{"compound": "TmDy2K3O6", "space_group": "C2/m, #12", "method": "HSE06", "remark": "4f levels left out", "calculated direct band gap [eV]": 5.67}
{"compound": "Ti6CuAl5", "space_group": "Cmmm", "method": "r2SCAN", "nearest-neighbour bond length d(Cu–Al) [Å]": 2.71, "nearest-neighbour Al–Al distance [Å]": 2.76, "nearest-neighbour Ti–Ti distance [Å]": 2.77}
{"compound": "NiP3O9", "space_group": "P-1, #2", "method": "r²SCAN+U", "average QTAIM charge of Ni [e]": 1.53, "average QTAIM charge of P [e]": 3.88, "average QTAIM charge of O [e]": -1.46}
{"compound": "Be2BaSi2O7", "space_group": "Pnma, #62", "method": "r2SCAN", "hole eff. mass (a direction) [m0]": 5.9, "m*h,b [m0]": 7.0, "effective mass of holes in the c direction [m0]": 16}